crystal & system & functional & remark & result \\
\hline
gaseous MnCp(CO)2(PF3) & name: dicarbonyl(cyclopentadienyl)(trifluorophosphine)manganese & G0W0@ωB97X-D3(BJ)//ωB97X-D3(BJ) & not checked against measurements & E$_{B}$ of occupied level 7 (numbered from the HOMO, degenerate levels grouped) 14.6 eV; E$_{B}$ of occupied level 8 (numbered from the HOMO, degenerate levels grouped) 14.6 eV; E$_{B}$ of occupied level 9 (numbered from the HOMO, degenerate levels grouped) 15.2 eV; E$_{B}$ of occupied level 10 (numbered from the HOMO, degenerate levels grouped) 15.5 eV; E$_{B}$ of occupied level 11 (numbered from the HOMO, degenerate levels grouped) 15.5 eV; E$_{B}$ of occupied level 12 (numbered from the HOMO, degenerate levels grouped) 15.7 eV \\
gaseous PCl2(OEt) & name: dichloro(ethoxy)phosphine & G0W0@ωB97X-D3(BJ)//ωB97X-D3(BJ) & - & E$_{B}$ of occupied level 7 (numbered from the HOMO, degenerate levels grouped) 13.9 eV; E$_{B}$ of occupied level 8 (numbered from the HOMO, degenerate levels grouped) 14.5 eV; E$_{B}$ of occupied level 9 (numbered from the HOMO, degenerate levels grouped) 15.0 eV; E$_{B}$ of occupied level 10 (numbered from the HOMO, degenerate levels grouped) 15.6 eV; E$_{B}$ of occupied level 11 (numbered from the HOMO, degenerate levels grouped) 16.9 eV; E$_{B}$ of occupied level 12 (numbered from the HOMO, degenerate levels grouped) 17.1 eV \\
gaseous NCO & name: the neutral radical of the isocyanato ligand & G0W0@ωB97X-D3(BJ)//ωB97X-D3(BJ) & not checked against measurements & E$_{B}$ of occupied level 7 (numbered from the HOMO, degenerate levels grouped) 17.2 eV; E$_{B}$ of occupied level 8 (numbered from the HOMO, degenerate levels grouped) 17.8 eV; E$_{B}$ of occupied level 9 (numbered from the HOMO, degenerate levels grouped) 19.0 eV; E$_{B}$ of occupied level 10 (numbered from the HOMO, degenerate levels grouped) 19.4 eV; E$_{B}$ of occupied level 11 (numbered from the HOMO, degenerate levels grouped) 29.1 eV; E$_{B}$ of occupied level 12 (numbered from the HOMO, degenerate levels grouped) 30.1 eV \\
gaseous SiMe2(OMe) & name: methoxodimethylsilicon & G0W0@ωB97X-D3(BJ)//ωB97X-D3(BJ) & not checked against measurements & E$_{B}$ of occupied level 7 (numbered from the HOMO, degenerate levels grouped) 13.7 eV; E$_{B}$ of occupied level 8 (numbered from the HOMO, degenerate levels grouped) 14.0 eV; E$_{B}$ of occupied level 9 (numbered from the HOMO, degenerate levels grouped) 14.5 eV; E$_{B}$ of occupied level 10 (numbered from the HOMO, degenerate levels grouped) 14.8 eV; E$_{B}$ of occupied level 11 (numbered from the HOMO, degenerate levels grouped) 15.6 eV; E$_{B}$ of occupied level 12 (numbered from the HOMO, degenerate levels grouped) 17.1 eV \\
gaseous Ta(CH2Ph)Cl4 & name: (benzyl)tetrachlorotantalum & G0W0@ωB97X-D3(BJ)//ωB97X-D3(BJ) & not checked against measurements & E$_{B}$ of occupied level 7 (numbered from the HOMO, degenerate levels grouped) 11.7 eV; E$_{B}$ of occupied level 8 (numbered from the HOMO, degenerate levels grouped) 12.0 eV; E$_{B}$ of occupied level 9 (numbered from the HOMO, degenerate levels grouped) 12.1 eV; E$_{B}$ of occupied level 10 (numbered from the HOMO, degenerate levels grouped) 12.5 eV; E$_{B}$ of occupied level 11 (numbered from the HOMO, degenerate levels grouped) 12.9 eV; E$_{B}$ of occupied level 12 (numbered from the HOMO, degenerate levels grouped) 13.0 eV \\
gaseous RuCl3(OH) & name: trichloro(hydroxo)ruthenium & G0W0@ωB97X-D3(BJ)//ωB97X-D3(BJ) & not checked against measurements & E$_{B}$ of occupied level 7 (numbered from the HOMO, degenerate levels grouped) 13.2 eV; E$_{B}$ of occupied level 8 (numbered from the HOMO, degenerate levels grouped) 13.2 eV; E$_{B}$ of occupied level 9 (numbered from the HOMO, degenerate levels grouped) 14.0 eV; E$_{B}$ of occupied level 10 (numbered from the HOMO, degenerate levels grouped) 14.4 eV; E$_{B}$ of occupied level 11 (numbered from the HOMO, degenerate levels grouped) 14.9 eV; E$_{B}$ of occupied level 12 (numbered from the HOMO, degenerate levels grouped) 15.0 eV \\
gaseous MnBr3 & name: manganese tribromide & G0W0@ωB97X-D3(BJ)//ωB97X-D3(BJ) & not checked against measurements & E$_{B}$ of occupied level 7 (numbered from the HOMO, degenerate levels grouped) 11.5 eV; E$_{B}$ of occupied level 8 (numbered from the HOMO, degenerate levels grouped) 11.6 eV; E$_{B}$ of occupied level 9 (numbered from the HOMO, degenerate levels grouped) 11.9 eV; E$_{B}$ of occupied level 10 (numbered from the HOMO, degenerate levels grouped) 12.1 eV; E$_{B}$ of occupied level 11 (numbered from the HOMO, degenerate levels grouped) 12.5 eV; E$_{B}$ of occupied level 12 (numbered from the HOMO, degenerate levels grouped) 12.5 eV \\
gaseous TaCl4(OSiH3) & name: tetrachloro(siloxo)tantalum & G0W0@ωB97X-D3(BJ)//ωB97X-D3(BJ) & not checked against measurements & E$_{B}$ of occupied level 7 (numbered from the HOMO, degenerate levels grouped) 13.2 eV; E$_{B}$ of occupied level 8 (numbered from the HOMO, degenerate levels grouped) 13.7 eV; E$_{B}$ of occupied level 9 (numbered from the HOMO, degenerate levels grouped) 13.7 eV; E$_{B}$ of occupied level 10 (numbered from the HOMO, degenerate levels grouped) 14.1 eV; E$_{B}$ of occupied level 11 (numbered from the HOMO, degenerate levels grouped) 14.5 eV; E$_{B}$ of occupied level 12 (numbered from the HOMO, degenerate levels grouped) 15.2 eV \\
gaseous Ir(acac)(C2H4) & name: (acetylacetonato)(ethylene)iridium & G0W0@ωB97X-D3(BJ)//ωB97X-D3(BJ) & not checked against measurements & E$_{B}$ of occupied level 7 (numbered from the HOMO, degenerate levels grouped) 11.2 eV; E$_{B}$ of occupied level 8 (numbered from the HOMO, degenerate levels grouped) 11.8 eV; E$_{B}$ of occupied level 9 (numbered from the HOMO, degenerate levels grouped) 12.3 eV; E$_{B}$ of occupied level 10 (numbered from the HOMO, degenerate levels grouped) 12.9 eV; E$_{B}$ of occupied level 11 (numbered from the HOMO, degenerate levels grouped) 13.4 eV; E$_{B}$ of occupied level 12 (numbered from the HOMO, degenerate levels grouped) 13.9 eV \\
gaseous SiBrI3 & name: bromotriiodosilane & G0W0@ωB97X-D3(BJ)//ωB97X-D3(BJ) & - & E$_{B}$ of occupied level 7 (numbered from the HOMO, degenerate levels grouped) 16.6 eV \\
gaseous MoO2(OMe) & name: methoxodioxomolybdenum & G0W0@ωB97X-D3(BJ)//ωB97X-D3(BJ) & not checked against measurements & E$_{B}$ of occupied level 7 (numbered from the HOMO, degenerate levels grouped) 13.5 eV; E$_{B}$ of occupied level 8 (numbered from the HOMO, degenerate levels grouped) 14.1 eV; E$_{B}$ of occupied level 9 (numbered from the HOMO, degenerate levels grouped) 14.3 eV; E$_{B}$ of occupied level 10 (numbered from the HOMO, degenerate levels grouped) 16.4 eV; E$_{B}$ of occupied level 11 (numbered from the HOMO, degenerate levels grouped) 16.9 eV; E$_{B}$ of occupied level 12 (numbered from the HOMO, degenerate levels grouped) 23.0 eV \\
gaseous Mo(EtCp)H2 & name: (ethylcyclopentadienyl)dihydridomolybdenum & G0W0@ωB97X-D3(BJ)//ωB97X-D3(BJ) & not checked against measurements & E$_{B}$ of occupied level 7 (numbered from the HOMO, degenerate levels grouped) 9.8 eV; E$_{B}$ of occupied level 8 (numbered from the HOMO, degenerate levels grouped) 9.8 eV; E$_{B}$ of occupied level 9 (numbered from the HOMO, degenerate levels grouped) 10.3 eV; E$_{B}$ of occupied level 10 (numbered from the HOMO, degenerate levels grouped) 10.3 eV; E$_{B}$ of occupied level 11 (numbered from the HOMO, degenerate levels grouped) 10.8 eV; E$_{B}$ of occupied level 12 (numbered from the HOMO, degenerate levels grouped) 12.6 eV \\
gaseous MoHF5 & name: pentafluorohydridomolybdenum & G0W0@ωB97X-D3(BJ)//ωB97X-D3(BJ) & not checked against measurements & E$_{B}$ of occupied level 7 (numbered from the HOMO, degenerate levels grouped) 17.9 eV; E$_{B}$ of occupied level 8 (numbered from the HOMO, degenerate levels grouped) 18.2 eV; E$_{B}$ of occupied level 9 (numbered from the HOMO, degenerate levels grouped) 18.7 eV; E$_{B}$ of occupied level 10 (numbered from the HOMO, degenerate levels grouped) 36.9 eV; E$_{B}$ of occupied level 11 (numbered from the HOMO, degenerate levels grouped) 37.6 eV \\
gaseous In(C5Me5)Me & name: methyl(pentamethylcyclopentadienyl)indium & G0W0@ωB97X-D3(BJ)//ωB97X-D3(BJ) & not checked against measurements & E$_{B}$ of occupied level 7 (numbered from the HOMO, degenerate levels grouped) 12.3 eV; E$_{B}$ of occupied level 8 (numbered from the HOMO, degenerate levels grouped) 12.5 eV; E$_{B}$ of occupied level 9 (numbered from the HOMO, degenerate levels grouped) 13.3 eV; E$_{B}$ of occupied level 10 (numbered from the HOMO, degenerate levels grouped) 13.7 eV; E$_{B}$ of occupied level 11 (numbered from the HOMO, degenerate levels grouped) 13.9 eV; E$_{B}$ of occupied level 12 (numbered from the HOMO, degenerate levels grouped) 14.4 eV \\
gaseous InFBr & name: bromofluoroindium & G0W0@ωB97X-D3(BJ)//ωB97X-D3(BJ) & not checked against measurements & E$_{B}$ of occupied level 7 (numbered from the HOMO, degenerate levels grouped) 14.6 eV; E$_{B}$ of occupied level 8 (numbered from the HOMO, degenerate levels grouped) 15.2 eV; E$_{B}$ of occupied level 9 (numbered from the HOMO, degenerate levels grouped) 23.7 eV; E$_{B}$ of occupied level 10 (numbered from the HOMO, degenerate levels grouped) 24.2 eV; E$_{B}$ of occupied level 11 (numbered from the HOMO, degenerate levels grouped) 25.7 eV; E$_{B}$ of occupied level 12 (numbered from the HOMO, degenerate levels grouped) 25.9 eV \\
gaseous La(NH2)(NMe2)2 & name: amidobis(dimethylamido)lanthanum & G0W0@ωB97X-D3(BJ)//ωB97X-D3(BJ) & not checked against measurements & E$_{B}$ of occupied level 7 (numbered from the HOMO, degenerate levels grouped) 13.4 eV; E$_{B}$ of occupied level 8 (numbered from the HOMO, degenerate levels grouped) 14.6 eV; E$_{B}$ of occupied level 9 (numbered from the HOMO, degenerate levels grouped) 14.8 eV; E$_{B}$ of occupied level 10 (numbered from the HOMO, degenerate levels grouped) 14.9 eV; E$_{B}$ of occupied level 11 (numbered from the HOMO, degenerate levels grouped) 15.2 eV; E$_{B}$ of occupied level 12 (numbered from the HOMO, degenerate levels grouped) 19.2 eV \\